Computed values

[r²SCAN-D4//ωB97X-D3(BJ)] gaseous MoO2Cl(NEtMe), name: chloro(ethylmethylamido)dioxomolybdenum (remark: not checked against measurements): vertical ionization energy = 9.18 eV, vertical electron affinity = 0.50 eV, adiabatic electron affinity = 1.44 eV, anion vertical detachment energy = 2.25 eV
[CCSD(T)//ωB97X-D3(BJ)] gaseous SnHF2, name: difluorohydridotin (remark: not checked against measurements): vertical ionization energy = 9.98 eV, adiabatic ionization energy = 8.91 eV, vertical electron affinity = 2.50 eV, adiabatic electron affinity = 3.03 eV, anion vertical detachment energy = 3.41 eV
[PBE0-D3(BJ)//ωB97X-D3(BJ)] gaseous WSF, name: fluorosulfidotungsten (remark: not checked against measurements): vertical ionization energy = 9.26 eV, adiabatic ionization energy = 8.50 eV, vertical electron affinity = 1.72 eV
[B2GP-PLYP-D3(BJ)//ωB97X-D3(BJ)] gaseous GaH3(py), name: trihydrido(pyridine)gallium (remark: not checked against measurements): vertical ionization energy = 9.41 eV, adiabatic ionization energy = 8.37 eV, vertical electron affinity = 0.10 eV, adiabatic electron affinity = 0.50 eV, anion vertical detachment energy = 0.72 eV
[PBE0-D3(BJ)//ωB97X-D3(BJ)] gaseous SnHBr2, name: dibromohydridotin (remark: not checked against measurements): vertical ionization energy = 8.79 eV, adiabatic ionization energy = 7.97 eV, vertical electron affinity = 2.49 eV, adiabatic electron affinity = 3.21 eV, anion vertical detachment energy = 3.57 eV
[CCSD(T)//ωB97X-D3(BJ)] gaseous MnOCl, name: chlorooxomanganese (remark: not checked against measurements): vertical ionization energy = 10.57 eV, vertical electron affinity = 2.62 eV, adiabatic electron affinity = 2.75 eV, anion vertical detachment energy = 2.90 eV
[B2GP-PLYP-D3(BJ)//ωB97X-D3(BJ)] gaseous Al(O)Me, name: methyloxoaluminium (remark: not checked against measurements): vertical ionization energy = 9.59 eV, adiabatic ionization energy = 9.32 eV, vertical electron affinity = 0.27 eV, adiabatic electron affinity = 0.78 eV, anion vertical detachment energy = 1.39 eV
[B2GP-PLYP-D3(BJ)//ωB97X-D3(BJ)] gaseous InHFCl, name: chlorofluorohydridoindium (remark: not checked against measurements): vertical ionization energy = 11.66 eV, adiabatic ionization energy = 10.92 eV, vertical electron affinity = 0.29 eV, adiabatic electron affinity = 1.60 eV, anion vertical detachment energy = 2.67 eV
[CCSD(T)//ωB97X-D3(BJ)] gaseous AlMeEt, name: ethyl(methyl)aluminium (remark: not checked against measurements): vertical ionization energy = 6.91 eV, vertical electron affinity = 0.74 eV, adiabatic electron affinity = 1.03 eV, anion vertical detachment energy = 1.23 eV
[r²SCAN-D4//ωB97X-D3(BJ)] gaseous Rh(CO)3(NO), name: tricarbonyl(nitrosyl)rhodium (remark: not checked against measurements; the double hybrid and the other functionals disagree): vertical ionization energy = 8.97 eV, adiabatic electron affinity = 1.66 eV
[r²SCAN-D4//ωB97X-D3(BJ)] gaseous BCl3(AsH3), name: (arsine)trichloroboron (remark: not checked against measurements): vertical ionization energy = 9.88 eV, adiabatic electron affinity (the anion is in loosely held pieces) = 1.84 eV, anion vertical detachment energy (the anion is in loosely held pieces) = 4.63 eV
[r²SCAN-D4//ωB97X-D3(BJ)] gaseous ZnEt(SiMe3), name: ethyl(trimethylsilyl)zinc (remark: not checked against measurements): vertical ionization energy = 7.67 eV, adiabatic ionization energy = 7.17 eV
[B2GP-PLYP-D3(BJ)//ωB97X-D3(BJ)] gaseous Ge(hmds), name: (bis(trimethylsilyl)amido)germanium (remark: not checked against measurements): vertical ionization energy = 6.04 eV, adiabatic ionization energy = 5.64 eV, vertical electron affinity = 0.40 eV, adiabatic electron affinity = 0.78 eV, anion vertical detachment energy = 1.05 eV
[ωB97M-V//ωB97X-D3(BJ)] gaseous VCl2, name: vanadium dichloride (remark: not checked against measurements): vertical ionization energy = 9.42 eV, adiabatic ionization energy = 9.15 eV, vertical electron affinity = 1.33 eV, adiabatic electron affinity = 1.56 eV, anion vertical detachment energy = 1.77 eV
[ωB97M-V//ωB97X-D3(BJ)] gaseous WO2I, name: iododioxotungsten (remark: not checked against measurements): vertical ionization energy = 9.66 eV, adiabatic ionization energy = 9.23 eV
[B2GP-PLYP-D3(BJ)//ωB97X-D3(BJ)] gaseous Co(MeCp)(CO)2, name: dicarbonyl(methylcyclopentadienyl)cobalt (remark: the double hybrid and the other functionals disagree; an electronic state is unsure): vertical ionization energy = 8.29 eV
[PBE0-D3(BJ)//ωB97X-D3(BJ)] gaseous Rh(CO), name: carbonylrhodium (remark: not checked against measurements): vertical ionization energy = 7.89 eV, adiabatic ionization energy = 7.79 eV, vertical electron affinity = 0.96 eV, adiabatic electron affinity = 1.17 eV, anion vertical detachment energy = 1.30 eV
[B2GP-PLYP-D3(BJ)//ωB97X-D3(BJ)] gaseous IrCp(chd), name: (1,3-cyclohexadiene)(cyclopentadienyl)iridium (remark: not checked against measurements): vertical ionization energy = 7.28 eV, adiabatic ionization energy = 6.79 eV
[CCSD(T)//ωB97X-D3(BJ)] gaseous GaMe2Et, name: ethyldimethylgallium: vertical ionization energy = 9.21 eV
[r²SCAN-D4//ωB97X-D3(BJ)] gaseous AlCl2(NHtBu), name: (tert-butylamido)dichloroaluminium (remark: this method's mean absolute error is over its lab check's limit): vertical ionization energy = 8.93 eV
[PBE0-D3(BJ)//ωB97X-D3(BJ)] gaseous c-Si5H10, name: cyclopentasilane: vertical ionization energy = 9.20 eV, adiabatic ionization energy = 8.66 eV
[r²SCAN-D4//ωB97X-D3(BJ)] gaseous MoO2Cl(NMe2), name: chloro(dimethylamido)dioxomolybdenum (remark: not checked against measurements): vertical ionization energy = 9.33 eV, adiabatic ionization energy = 8.89 eV, vertical electron affinity = 0.47 eV, adiabatic electron affinity = 1.45 eV, anion vertical detachment energy = 2.29 eV
[CCSD(T)//ωB97X-D3(BJ)] gaseous H2NCH2CH2NH2, name: ethylenediamine: vertical ionization energy = 9.29 eV, adiabatic ionization energy = 8.22 eV
[ωB97M-V//ωB97X-D3(BJ)] gaseous ZnH(SH), name: hydrido(sulfanyl)zinc (remark: not checked against measurements): vertical ionization energy = 9.73 eV, adiabatic ionization energy = 9.57 eV, adiabatic electron affinity = 0.12 eV, anion vertical detachment energy = 1.01 eV